DFT results

monoclinic Mo4SSe7 (space group Pm) by HSE06@PBE → computed band gap 1.15 eV
monoclinic Rb2GeSe3 (space group C2/m), (001)-plane biaxial strain: +1.5% by PET-OMat-S (machine-learned potential) → energy relative to the unstrained cell 1.146 meV/atom, mean in-plane stress, positive in tension 0.322 GPa
rhombohedral Ni4CoSi10 (space group R-3m), -1.5% uniaxial deformation along [0001] by MACE-MPA-0 (machine-learned potential) → volume 13.3 Å³/atom
bcc Ru by rev-vdW-DF2 → density of states within about 0.2 eV of the Fermi level 1.961 states/eV per atom, mean Fermi velocity 3.687 10⁵ m/s
monoclinic NaHS (space group P21/m), shear strain of +3.6% between the [001] and [010] directions by GGA-PBEsol → energy relative to the unstrained cell 0.434 meV/atom, shear stress 0.244 GPa
trigonal GeSc4Te7 (space group P-3m1) by DFT-LDA → volume 27.7 Å³/atom
AgGaSSe, sheet by GGA-PBE → density of states within about 0.2 eV of the Fermi level 0.645 states/eV per atom
tetragonal Hf2CaBaO6 (space group P4/mmm) by GGA-PBE → mean electron effective mass 0.49 m_e
trigonal Ge2Si3C3Sn2 (space group P3m1) by rev-vdW-DF2 → formation energy 0.33 eV/atom
trigonal Si2SnGe (space group P31m) by GGA-PBE → computed smallest direct gap 0.353 eV
orthorhombic Fe5GdGe7 (space group Imm2) by PBE+U → volume 14.8 Å³/atom
trigonal ScBAlN3 (space group P3m1) by GGA-PBE → formation energy -0.56 eV/atom